Calculated properties

- In5Ga3N8 (Cmm2): PET-MAD-S 1.6 (machine-learned potential) bulk modulus 155 GPa